According to PET-OMAD-S (machine-learned potential), BaSnN2 (space group I-42d, No. 122) has a VRH shear modulus G of 29.59 GPa, a Hill Young's modulus EH of 79.34 GPa, a C11 of 191.7 GPa, a C12 of 60.79 GPa, a C13 of 59.95 GPa and a C33 of 78.62 GPa. According to PET-OMat-S (machine-learned potential), Ca3EuSn8 (space group P-3m1, No. 164) has a Debye characteristic temperature from elastic data of 173.1 K. At the r2SCAN+D3(BJ) level, barium metaniobate (space group C2/m, No. 12) shows a ΔHf of -3.09 eV/atom. At the MACE-MPA-0+D3(BJ) (machine-learned potential) level, Ba2Cu2O3 (space group C2/m, No. 12) shows an atomic volume of 21.2 Å³ per atom. At the HSE12s level, MoMgZn2 (space group P4/mmm, No. 123) (using the MoAgZn2 cell parameters) shows a D(E) averaged from about 0.2 eV below to about 0.2 eV above EF of 0.417 states/eV per atom and an average Fermi velocity of 5.662 10⁵ m/s. At the LDA level, CdMn2SnO6 (space group R3, No. 146) shows a largest on-site spin moment of 4.128 μB. At the HISS level, MoTiAl2 (space group P4/mmm) shows an atomic volume of 15.2 Å³ per atom. According to r2SCAN, Nb2TaC3 (space group Immm, No. 71) has a ΔHf of -0.72 eV/atom. At the PBEsol level, Sn2Ge4Se2TeS3 (space group Cm, No. 8) shows a highest zone-center phonon frequency of the computed cell of 247.4 cm-1. At the HSE06 level, CoPt8 (space group I4/mmm) (remark: doubtful) shows an atomic volume of 14.9 Å³ per atom. At the r2SCAN level, beryllium monoxide (space group I4/m, No. 87) shows a calculated band gap Eg of 7.19 eV. In the lab, BeO (P63mc) shows a band gap of 10.6 eV. According to PBEsol, MoW2N6 (space group C222, No. 21) (pressure: 1.5 GPa) has a minimum optical phonon frequency ω_min at the Γ point (imaginary modes negative) of -25.73 cm-1. According to HSE06+D3(BJ), FeAs2O (space group Pmc21, No. 26) (-3.6% axial strain along [100] at fixed cross-section) has a magnetic moment of 0.00 μ_B/atom. At the r2SCAN+D3(BJ)-ATM level, ZnCdI4 (space group P2221, No. 17) (using the ZnCdAt4 cell parameters) shows an average ε∞ of 3.686 and a long-wavelength index of refraction (isotropic average) of 1.920. At the PET-MAD-S 1.6 (machine-learned potential) level, Pb5C4Ge (space group I-4) shows a ΔHf of 1.25 eV/atom. At the r2SCAN level, HfZr4WN6 (space group P3m1) shows a ΔHf of -1.55 eV/atom. According to r2SCAN, Ta3Pd2 (space group I4/mmm, No. 139) (+2% equibiaxial strain in (001)) (remark: doubtful) has a strain energy per atom of 11.65 meV per atom. At the HSE03 level, KVF2Cl2 (space group P4/mmm, No. 123) (remark: without LO-TO splitting) shows a highest phonon wavenumber at q = 0 (without LO–TO splitting) of 447 cm-1. At the r2SCAN level, Li4CuNBrCl (space group Imm2) (+1% biaxial strain in the (010) plane) shows a strain energy per atom of 1.163 meV per atom and an average in-plane stress (σxx + σyy)/2 (tensile > 0) of 1.115 GPa. According to PBEsol, Ta2Al3 (space group C2/m, No. 12) has a ΔHf of -0.22 eV/atom. In the lab, Ta2Al3 (phase not stated) shows a formation enthalpy of -94.6 kJ/mol (298 K, Knudsen effusion mass spectrometry). According to r2SCAN+SOC, Nb2Cu3 (space group Immm, No. 71) (using the Nb2Pd3 cell parameters) has a D(E) averaged from about 0.2 eV below to about 0.2 eV above EF of 0.770 states/eV per atom. At the HSE06 level, AgCu6Si (space group P-6m2, No. 187) shows a calculated band gap Eg of 0.00 eV. According to HSE06, InGa5NPSb4 (space group Pmm2, No. 25) has a calculated band gap Eg of 0.00 eV. At the HSE06+BSE level, gallium orthotantalate (space group F-43m, No. 216) shows a binding energy Eb of the lowest-energy direct exciton of 1.741 eV, a first bright exciton energy EX of 4.863 eV and an index of refraction n at a wavelength of 589 nm accounting for electron-hole attraction of 1.673. At the PBEsol level, HfW2Si6 (space group C222) (remark: without LO-TO splitting) shows a highest phonon wavenumber at q = 0 (without LO–TO splitting) of 423 cm-1. According to SevenNet-0 (machine-learned potential), Na2HgSnSe4 (space group I-4, No. 82) has a C44 of 9.05 GPa, a Poisson's ratio νH in the Hill approximation of 0.382, a longitudinal sound velocity vl (polycrystalline) of 2.736 km s⁻¹, a vt (polycrystal) of 1.197 km s⁻¹ and a Debye characteristic temperature from elastic data of 126.7 K. According to optB86b-vdW, La2ZnPtO6 (space group R-3, No. 148) has an average electron effective mass of 1.29 m_0. At the PBEsol level, titanium orthosilicate (space group Cmmm, No. 65) (remark: without LO-TO splitting) shows a highest phonon wavenumber at q = 0 (without LO–TO splitting) of 849 cm-1. At the PBEsol level, K2HSI (space group P21/m, No. 11) shows a vt (polycrystal) of 1.466 km s⁻¹ and a Debye characteristic temperature from elastic data of 156.4 K. At the PBEsol level, BeSe (space group P42/mnm) shows a calculated band gap Eg of 2.74 eV. In experiments on BeSe (F-43m), the band gap is 4.2 eV. According to r2SCAN+SOC, Ta2VFe2Co (space group C2/m, No. 12) (remark: doubtful) has a calculated band gap Eg of 0.00 eV. According to HSE06, RbNaCdF6 (space group P312, No. 149) (remark: doubtful: a missing or small moment may come from starting with too little spin, or none) has a ΔHf of -1.76 eV/atom.